* MoIr [Pmma]: PBEsol N(E) within ~0.4 eV of EF 0.669 states/eV per atom
* RuIn2 [Fddd]: LDA N(E) within ~0.2 eV of EF 0.126 states/eV per atom
* In2PAs [P-4m2]: CHGNet 0.3.0 (machine-learned potential) (remark: without LO-TO splitting) highest phonon wavenumber at q = 0 (without LO–TO splitting) 207 cm-1
* PbZnTe2 [R3m], biaxial ε∥ = -1%, (0001) plane: LDA hole effective mass (harmonic mean over directions) 0.272 m₀, ΔE vs. the undeformed cell 1.191 meV/atom, average of the two in-plane principal stresses (tension taken as positive) -0.597 GPa
* CaCu2In2S5 [P1]: PET-OMAD-S (machine-learned potential) Hill shear modulus 14.09 GPa, Young's modulus (Voigt–Reuss–Hill average) 39.23 GPa, polycrystalline Poisson's ratio ν (Hill average) 0.392, polycrystalline longitudinal elastic wave velocity vl 4.379 km/s, polycrystalline transverse sound velocity 1.844 km/s, θD from elastic constants 220.5 K
* NbSe2 [P6_3mc]: r²SCAN+D3(BJ) E_form -0.99 eV atom⁻¹
* V4Mn [I4/m]: MACE-MPA-0 (machine-learned potential) elastic constant C44 61.15 GPa, polycrystalline Poisson's ratio ν (Hill average) 0.335, polycrystalline longitudinal elastic wave velocity vl 6.770 km/s, polycrystalline transverse sound velocity 3.371 km/s, θD from elastic constants 482.4 K
* CsFe2As2 [I4/mmm]: r²SCAN (remark: doubtful) Hill shear modulus 23.89 GPa, Young's modulus (Voigt–Reuss–Hill average) 61.84 GPa, elastic constant C11 69.54 GPa, elastic constant C12 50.69 GPa, elastic constant C13 35.00 GPa, elastic constant C33 72.49 GPa